transition-state theory on rev-vdW-DF2//r2SCAN+rVV10 predicts that the reaction O-H* + HfCp2Cl2 → O-Hf(C5H5)Cl2* + CpH (HfCp2Cl2 = dichlorobis(cyclopentadienyl)hafnium) at a full inhibitor layer of (dimethylamino)trimethylsilane (bound by SiMe3(NMe2) + H* → SiC3H9* + C2H7N; 2.8 per nm²), less one molecule per cell, on a-SiO2 with an OH site density of 4.1 sites/nm² (1.45 nm² cell, gas at 10 Pa) (remark: not checked against measurements; one patch of a glass that a learned potential made; the slab has a lower form; with estimated vibrations) has a log10 of the net rate per site in s⁻¹ at 150 °C, ignoring competing reactions of -18.9, a log10 of the net rate per site in s⁻¹ at 250 °C, ignoring competing reactions of -15.9 and a log10 of the net rate per site in s⁻¹ at 350 °C, ignoring competing reactions of -13.9.